Computed values

compound, functional, remark, result
Fm-3m LaSb(100) on P63/mmc Tm(0001), r²SCAN+rVV10, -, work of separation 1.73 J/m²; shortest distance across 3.01 Å; contact potential 0.35 eV
film of Pa-3 palladium diarsenide (100) on I-42d silver gallium selenide (101), r²SCAN+rVV10 with HSE06 band edges, this method failed a lab check: a barrier's change between two metals on one substrate, electron barrier 0.44 eV; hole barrier 0.95 eV
scandium diboride on zinc selenide (001), r²SCAN with HSE06 band edges, this method failed its lab check, electron barrier 0.32 eV; hole barrier 1.97 eV
Pnma antimony selenide (100) deposited on R3c bismuth ferrite (11-20), r²SCAN+rVV10, -, work of separation 0.55 J/m²; shortest distance across 2.15 Å; interface dipole -0.35 eV
RhBi on AlGaN2 (0001), DFT (r2SCAN), -, interface energy 1.85 J/m²
film of P6/mmm scandium diboride (10-11) on R-3c ferric oxide (0001), r²SCAN+rVV10 with HSE06 band edges, this method failed a lab check: a barrier's change between two metals on one substrate, electron barrier 0.93 eV; hole barrier 2.51 eV
Pnnm OsAs2 (010) deposited on P21/m hafnium triselenide (001), r²SCAN+rVV10, -, work of separation 0.34 J/m²; shortest distance across 3.32 Å; interface dipole 0.29 eV
P21/c SrBiO3 (010)/Pnma strontium zirconate (001) heterojunction, r²SCAN+rVV10 with HSE06 band edges, -, valence offset (film less substrate) 1.82 eV; conduction offset (film less substrate) -2.40 eV